Computed values

We ran r²SCAN molecular dynamics on the recoil ejection of MgF from the surface of clean MgO(100) after replacing O with 2 F at 11.4 nm⁻² (kick along the outward normal to the group MgF as a whole with ligands that it shared with its neighbours, which has 4 Mg-F and 1 F-Mg bonds to the surface and whose Mg lies 0.45 Å below the highest atom, 1.41 nm² cell at 0 K, one trajectory after a recoil of 13.8 eV) and found that its Δz(MgF, t = 60.04 fs) is 3.51 Å, its Δz(MgF, t = 74.71 fs) is 4.04 Å, its Δz(MgF, t = 90.9 fs) is 4.52 Å and its Δz(MgF, t = 110.11 fs) is 5.01 Å. We ran LAK with a full core hole on r²SCAN geometries on an O atom (neighbours Ga at 1.85 Å (which has 4 O), Ga at 1.85 Å (4 O), Ga at 1.89 Å (5 O)) in amorphous Ga-Zn oxide (Ga:Zn = 5:1) (defect-free, quenched sample 8, 1 eV broadening, energy scale calibrated to ZnO's measured peak) (remark: not checked against measurements; a learned potential made the glass) and found that its absolute height of the 1st of 3 peaks in the oxygen K-edge absorption spectrum is 1.28 Mb, its peak absorption cross section at the oxygen K edge (2nd peak out of 3) is 0.98 Mb and its O K-edge NEXAFS cross section at the 3rd of 3 maxima is 0.47 Mb. We ran r²SCAN on a Ga atom (bonded to 5 O; 3.90 Å from the defect) at an O vacancy holding one H (charge +1; as H on metal; the missing O was bonded to 1 In and 2 Zn; nearest metals Zn at 1.9 Å, In at 1.9 Å, Zn at 1.9 Å, Ga at 3.5 Å and Ga at 3.7 Å) in a-InGaZnO (In:Ga:Zn = 1:2:1) (remark: such values missed their lab check; a learned potential made the glass; includes a lasting rearrangement of the glass) and found that its C_Q (e²qQ/h) of ⁷¹Ga is -11.4 MHz and its asymmetry parameter η of the electric field gradient tensor is 0.74. We ran r²SCAN on Zn2SnO4 (P4122) with H on 1.56% of the O sites (7.7×10²⁰ cm⁻³) (periodic array of neutral dopants, site beside 3 Zn and 1 Sn, at the undoped r2SCAN lattice, site symmetry 1, no spin-orbit coupling) (remark: not checked against measurements; the Fermi level is uncertain) and found that its electron Fermi energy referenced to the conduction band edge is 0.818 eV. We ran ωB97M-V/C-PCM//B3LYP-D4 on the aqueous cleavage of the Si-H bond of Si(SiH3)3-H (a cluster model of silicon) by HF (2 further explicit waters, etchant at 1 mol/L, an alternative to the lowest path found, direct path with no adduct) (remark: this method missed its lab check) and found that its activation free energy at 25 °C (largest rise from the reactants or any earlier minimum) is 168.0 kJ mol⁻¹. We ran HSE06 on barium replacing molybdenum (Ba(Mo)) in rhombohedral MoS2 and found that its charge-state transition level (0/-) referenced to the VBM is 0.26 eV, its charge-state transition level (0/-) under the CBM is 1.03 eV, its charge-state transition level (-/2-) referenced to the VBM is 0.91 eV and its charge-state transition level (-/2-) under the CBM is 0.39 eV. We ran r²SCAN ΔSCF on r²SCAN+rVV10 geometries on a surface F atom (bonded to Hf, and to Zr of the adsorbate; 0.6 Å below the adsorbate-free surface's top heavy atom) beside intact adsorbed ZrCl4 on fluorinated monoclinic HfO2(-111) surface (18.3 F/nm²) (coverage 0.76 per nm²) (remark: its lab check passed, but had no case like this; the surface is metastable, as it has a lower form; partly dissociated, with a bond stretched by over 18%) and found that its F 1s core ionization energy (relative to the vacuum level of the surface with no adsorbate, calibrated using one experimental peak) is 691.43 eV. When the reaction 1/2 [CoCl2]2(g) + 5/4 Si2H6(g) → CoSi2(s) + 1/2 SiCl4(g) + 15/4 H2(g) is calculated with ωB97M(2) with measured sublimation enthalpies and rev-vdW-DF2's formation energy of the solid (remark: the same calculation in ωB97M-V missed its lab check), the reaction enthalpy ΔH at T = 298 K is -3.75 eV. We ran HSE06 ΔSCF on r²SCAN geometries on an In atom (neighbours O at 2.11, 2.16, 2.17, 2.23, 2.39 and 2.41 Å; nearest metal Ga at 3.06 Å; 3.08 Å from the defect) at interstitial H (charge +1; as a hydroxyl; nearest metals Ga at 2.5 Å, In at 2.6 Å, In at 2.8 Å, In at 3.1 Å and In at 3.3 Å) in amorphous In-Ga-Zn oxide (In:Ga:Zn = 3:2:1) (remark: not checked against measurements; a learned potential made the glass; without the cell's charged background, about 0.2 eV higher per unit of positive charge) and found that its In 3d binding energy relative to the average for indium in the defect-free film is 0.66 eV. When a complex of hydrogen with silicon-site boron close to where SiO2 meets (001)-oriented Si (0.6 Å into the Si from interface 1) is calculated with HISS (remark: one site in one model; not checked against measurements), the energy change on passivation, with atoms exchanged with H2 molecules and the Fermi level at the centre of the silicon band gap (negative if energy is released) is -1.03 eV. When an N atom (bonded to 1 Al at 1.90 Å and 3 Ga at 1.94 to 1.98 Å; 3.2 Å from the defect's centre; 6.0 Å into the Al0.25Ga0.75N from the interface at the Ga face (0001) of GaN) at an N vacancy (charge +1; 6.1 Å into the Al0.25Ga0.75N from the interface at the Ga face (0001) of GaN) in a stack of pseudomorphic Al0.25Ga0.75N on GaN(0001) is calculated with PBEsol ΔSCF on HSE06 geometries (remark: atoms' shifts narrowly missed their lab check; one small model of the interface; the alloy is an ordered stand-in), the N 1s chemical shift relative to the same atom in the absence of the defect is 0.36 eV, the N 1s initial-state shift referenced to the same atom without the defect is 0.48 eV and the contribution of final-state screening to the nitrogen 1s XPS shift compared with the same atom without the defect is -0.12 eV. When zirconium replacing hafnium (Zr(Hf)) in HfC [Fm-3m, No. 225] (rich limits set by the pure elements or spontaneous vacancies, ignoring other compounds) is calculated with optB86b-vdW on r²SCAN geometries (remark: not checked against measurements), the solution energy of Zr under Hf-rich conditions, relative to bulk Zr is -0.54 eV and the solution energy of Zr under C-rich conditions, relative to bulk Zr is -1.96 eV. When a titanium-site vacancy (V(Ti)) in anatase TiO2 (net spin 0 μB at charge -2 and 1 μB at charge -3, in a metastable form at charge -2) is calculated with r²SCAN (remark: one charge is never the lowest (negative U); one vibration describes it poorly; the host also self-traps holes; from an extrapolated curve; such barriers missed their lab check, and real ones can be far lower), the classical hole capture barrier at charge -3 from the configuration coordinate diagram is 0.45 eV. We ran HSE06 on interstitial H near the Al2O3/As-terminated GaAs(001) interface (1.0 Å into the GaAs from interface 2, the lower As-terminated (001) face of GaAs against Al2O3, bonded to 1 As at charge +1, bonded to 1 As at charge -1) (remark: one site in one model) and found that its net spin moment, q = -1 is 0.00 Bohr magnetons, its shortest bond length of the H atom, to As, charge state -1 is 1.547 Å and its q_IAO(H), charge state -1 is -0.01 e. When a surface O atom (bonded to O and 5 La; 3.4 Å below the adsorbate-free surface's top heavy atom) beside reacted Cl2 (split into 2 × Cl (on La)) on hydroxyl-covered hexagonal La2O3(0001) bearing 10.0 OH groups per square nanometer (coverage 0.83 per nm²) is calculated with HSE06 ΔSCF on r²SCAN+rVV10 geometries (remark: its lab check passed, but had no case like this; one of several forms of this termination; the surface is metastable, as it has a lower form; the substrate's O line converged slowly; other products may be lower; a little less sure, as it converged slowly), the O 1s chemical shift referenced to the substrate's own O 1s line is 2.95 eV. When the reaction Al-O + HCl → Al-Cl + H-O of one molecule with one Al-O bond in amorphous Zr2Al2O7 (at one 1.78 Å bond picked for a low transition state, with the attacked Al bonded to 4 O, and the leaving O to 1 Al and 2 Zr at angles of 93° and 104° to the bond) is calculated with PBE0-D3(BJ) on r²SCAN+rVV10 geometries (remark: the same calculation in r2SCAN+rVV10 missed its lab check on reaction energies; a learned potential made the glass; other bonds change too; the search is unsure in glasses with a metal; the molecule falls apart with no barrier; the attacked bond doesn't fully break), the energy of the product minus that of the free molecule plus the empty glass is -0.27 eV. We ran RPBE//r²SCAN+rVV10 on the reaction O-Zr(C5H5)(NMe2)2* + H2 → O-ZrH(C5H5)(NMe2)* + HNMe2 (co-reactant's ligand exchange; following O-H* + ZrCp(NMe2)3 → O-Zr(C5H5)(NMe2)2* + HNMe2; the grafted Zr is bonded to one O of the surface) on α-cristobalite SiO2(101) at a hydroxyl coverage of 4.9 nm⁻² (one OH per silanol Si) (1.63 nm² cell) (remark: r2SCAN+rVV10 missed its lab check on barriers) and found that its energy barrier relative to the adsorbed reactants is 1.26 eV and its energy of the transition state with respect to the infinitely separated reactants is 1.36 eV. When scandium replacing molybdenum (Sc(Mo)) in 2H-MoTe2 [P6_3/mmc, No. 194] is calculated with DD-RSH-CAM (remark: this method missed its lab check), the upper limit of the stable charge-state range is 0.00 e and the lower end of the stable charge-state range is -2 e. When the complex formed by silicon replacing germanium and aluminum replacing germanium (Si(Ge)–Al(Ge)) in quartz-type GeO2 (charge +1, spin 1, about C1 symmetry) is calculated with r²SCAN on HSE06 geometries, the total spin population on the Al atoms is -0.02 electrons, the total spin population on the Ge atoms is -0.02 electrons, the total spin population on the O atoms is 2.06 electrons and the total spin population on the Si atoms is -0.02 electrons. When rutile GeO2 (P42/mnm) with Nb/(Nb+Ge) = 6.25% (2.2×10²¹ cm⁻³) (periodic array of neutral dopants, at the undoped r2SCAN lattice, no spin-orbit coupling) is calculated with HSE06 on r²SCAN geometries (remark: not checked against measurements), the theoretical first moment of the majority-spin Nb d-derived in-gap band, measured from the VBM is 2.59 eV, the theoretical onset of the majority-spin Nb d-derived gap states above the VBM is 2.57 eV, the theoretical E_top of the majority-spin Nb d gap level − E_VBM is 2.60 eV, the occupancy of the majority-spin Nb d-like gap state is 100 % and the Nb-projected weight of the spin-majority Nb d gap state is 80 %. We ran ωB97X-D3(BJ) on the reactant complex of the gas-phase protolysis Pt(MeCp)(CH3)2F + HF → Pt(MeCp)(CH3)F2 + CH4 (singlet) and found that its H–C separation for the bond created by the reaction is 3.62 Å and its Mayer bond order of the H–C bond formed in the reaction is 0.00. When an O vacancy near the interface of orthorhombic HfO2(100) on amorphous Al2O3 (5.9 Å into the orthorhombic HfO2 from interface 1, at a site bonded to 3 Hf) is calculated with HSE06 (remark: one site in one model; a metastable level; the defect moves or rebonds away from this site; this method missed its lab check), the position of the +2/+1 level above the valence-band top of orthorhombic HfO2 is 5.25 eV, the (+2/+1) defect level below E_C of o-HfO2 is 0.78 eV, the trap energy E_T − E_V for the +2/+1 transition, with respect to the a-Al2O3 valence band is 4.98 eV and the (+2/+1) charge transition level below the CBM of amorphous Al2O3 is 0.46 eV. When Zn2SnO4 (P4122) doped with 1.5×10^21 cm^-3 Mo on Sn sites (12.5% substitution) (periodic array of neutral dopants, at the undoped r2SCAN lattice, no spin-orbit coupling) is calculated with HSE06 on r²SCAN geometries (remark: not checked against measurements), the shift of the valence band maximum on doping, referenced to the host atomic cores is -0.008 eV, the spectral weight retained by the valence band edge is 97 %, the percentage contribution of molybdenum to the valence band maximum (VBM) is 0.3 %, the energy of the minority-spin valence band edge relative to the majority-spin edge is 0.019 eV, the energy shift of the bottom of the conduction band on doping, with the cores of the host atoms lined up is 0.155 eV and the Bloch character retained by the conduction band edge is 96 %. When the etch step (*Ge)2GeH2 + H(g) → (*Ge)GeH3 + *Ge• (H• breaking the Ge-Ge back bond; once the site has reacted with 1 H2) on hydrogen-terminated germanium (111) with one Ge-H bond per top-layer atom (1.25 nm² cell) is calculated with r²SCAN+rVV10 (remark: this method missed its lab check on barriers; for an etchant aimed at that atom, though a free one may go elsewhere; includes the relief of any strain from the step before; no saddle was found; semilocal DFT tends to lower or remove radicals' barriers), the E_a from the start of the path is 0.00 eV.